{"formula": "Cu2GaAlSe2S2", "sg": "C2", "xc": "DFT-HSE06", "calculated bandgap energy [eV]": 2.22}
{"formula": "Ti5C4N", "sg": "I4/m", "case": "(310)-oriented surface, slab: large", "xc": "the study of adsorption in BEEF-vdW (on RPBE's structures)", "BEEF-vdW error estimate for E_ads(H) [eV]": 0.11}
{"formula": "BaSrC4", "sg": "C2", "xc": "DFT-r2SCAN", "net magnetic moment μ [μB/atom]": 0.00}
{"formula": "CuHg2Be2InTe6", "sg": "C2", "xc": "r2SCAN+rVV10", "shear modulus G [GPa]": 23, "modulus of elasticity [GPa]": 61}